{"compound": "underdense amorphous InGaZnO₄ of density 5.53 g/cm³", "system": "Ga atom (neighbours O at 1.84, 1.88 and 1.88 Å; H at 1.58 Å; nearest metal Zn at 2.91 Å; 1.58 Å from the defect) at an O vacancy holding two H (charge 0; as two H on metals; the missing O was bonded to 1 In and 2 Ga; nearest metals Ga at 1.6 Å, In at 2.2 Å, Ga at 2.5 Å, Zn at 2.9 Å and Ga at 3.6 Å)", "method": "r2SCAN", "remark": "not checked against measurements; a learned potential made the glass; with the core hole its sign may differ", "ΔE_B(Ga 1s, initial state) with respect to the pristine-film Ga average [eV]": 0.13, "initial-state Ga 1s core-level shift (CLS) from the same atom's binding energy in the pristine structure [eV]": 0.27}